DFT results

Ni3Pt2Ge2Si3 (space group P3m1) by SCAN -> mean density of states in a window of roughly ±0.2 eV centred on EF 0.439 states/eV per atom
Zn2MgO3 (space group Imm2) by PBE -> volume per atom 12.3 Å³/atom
SnGeSiS6 (space group Cc), -3% biaxial strain parallel to (001) by HSE06@PBE -> theoretical Eg^dir 2.858 eV
Ta3W2C5 (space group Immm), -1% biaxial strain in the (001) plane by r2SCAN -> mean density of states in a window of roughly ±0.2 eV centred on EF 0.361 states/eV per atom
MoN (space group P63/mmc), +2% biaxial strain in the (0001) plane by MACE-MPA-0 (machine-learned potential) -> E_strain 18.32 meV/atom, direction-averaged in-plane stress σip (positive for tension) 14.07 GPa
Ga3PAs2 (space group P3m1) by PBE -> polycrystalline transverse sound velocity 3.020 km s⁻¹, Debye temperature from elastic wave velocities 350.3 K
CsCl-type PdMn by r2SCAN (remark: doubtful) -> mean density of states in a window of roughly ±0.4 eV centred on EF 0.481 states/eV per atom
ordered W0.25Mo0.75N (space group C2/m) by PBEsol -> volume per atom 9.8 Å³/atom
In2SeS (space group P-3m1), -1.5% biaxial strain in the (0001) plane by PBE+D3(BJ) -> cell parameter a 3.897 Å, unit-cell edge length c 16.62 Å, theoretical density 5.176 g/cm3, mean nearest-neighbour (NN) spacing 2.584 Å, minimum first-shell distance around Se 2.631 Å, distance from Se to its farthest first-shell neighbor 2.631 Å
HfTaC2 (space group P4/mmm), on the lattice of TiTaC2 by r2SCAN -> bulk modulus B 424 GPa
GaAlNAs (space group P3m1), +2% biaxial strain in the (0001) plane, other dimensions held by PBE -> mean density of states in a window of roughly ±0.2 eV centred on EF 0.139 states/eV per atom, E_strain 7.848 meV/atom, direction-averaged in-plane stress σip (positive for tension) 3.515 GPa
zincblende Si0.5Sn0.5 by PBEsol (remark: doubtful: it includes the strain energy of another functional's geometry) -> formation energy from the elements 0.15 eV per atom
InSc5Y2N8 (space group Cmmm), applied [010]–[001] shear of +1.5% by r2SCAN -> theoretical Eg^dir 0.826 eV
HgAgPS3 (space group Cc) by LDA -> volume per atom 20.2 Å³/atom
hcp Cu (space group P63/mmc) by LDA -> mean density of states in a window of roughly ±0.2 eV centred on EF 0.315 states/eV per atom, mean magnitude of the group velocity on the Fermi surface 9.804 10⁵ m/s
K5NaSe3 (space group P-62m) by HSE06 -> theoretical Eg^dir 2.013 eV